Compound & Symmetry & Functional & Heat of formation [eV per atom] \\
\hline
Y₂CuAu & Amm2, #38 & r²SCAN & -0.59 \\
Zr₄PtZn & I422, #97 & r²SCAN & -0.51 \\
Ca5Cr3O13 & P1 & r2SCAN+U & -2.63 \\
CeYbSe₃ & Cmcm, #63 & r2SCAN+rVV10 & -2.08 \\
MgAu14Zn & P4/mmm & r²SCAN & -0.13 \\
CaY₂BiO₆ & R3, #146 & r²SCAN & -2.87 \\
C₄H₆CdO₆ & P1̄, #2 & r2SCAN+rVV10 & -0.89 \\
CaPtZn₂Ge & Imm2, #44 & r²SCAN & -0.56 \\
CaMn₄Sn₆ & I4̄2m, #121 & r²SCAN & -0.08 \\
CaPd₃Ge₂ & P6/mmm, #191 & r²SCAN & -0.66 \\
RbCuFe₂Cl₈ & C2/m, #12 & r2SCAN+U+rVV10 & -1.18 \\
YPt₂Al₂ & P4/nmm, #129 & r²SCAN & -1.21 \\
ZrH₂S & Pmmn, #59 & r²SCAN & -0.94 \\
NaTlNpCl₆ & P3̄1c, #163 & r2SCAN+U & -1.92 \\
KCdMnCl₆ & C2/c, #15 & r2SCAN+U+rVV10 & -1.50 \\
Sc₆MgAl₃ & P2₁/m, #11 & r²SCAN & -0.29 \\
Ba₄AgGa & P4/mmm, #123 & r2SCAN+rVV10 & -0.24 \\
Pd₁₂In₃Bi & P4/mmm, #123 & r²SCAN & -0.43 \\
RbReF₆ & R3̄m, #166 & r²SCAN & -2.64 \\
KNp₂I₆ & P3̄1m, #162 & r2SCAN+rVV10 & -1.36 \\
La₂NiGa₁₂ & P4/nbm, #125 & r²SCAN & -0.47 \\
VSn & I4/mmm, #139 & r²SCAN & -0.05 \\
K3Sc3TcO8 & R-3m & r²SCAN & -2.79 \\
RbCr₂Se₄ & C2/m, #12 & r2SCAN+rVV10 & -0.94 \\
Sr₃Ga₃Al & C2/m, #12 & r²SCAN & -0.46 \\
Sr₄MgIn & C2/c, #15 & r²SCAN & -0.17 \\
NaGeAsSe₃ & P2₁/m, #11 & r2SCAN+rVV10 & -0.45 \\
TiVB4 & P6/mmm & r²SCAN & -0.94 \\
YPt₂Al₄ & Pnma, #62 & r²SCAN & -1.04 \\
Rb₂BaTlAs₂ & Pmc2₁, #26 & r2SCAN+rVV10 & -0.70 \\
K4OsO6 & R-3c & r²SCAN & -1.57 \\
Ca₂AuSn & P4/mmm, #123 & r²SCAN & -0.77 \\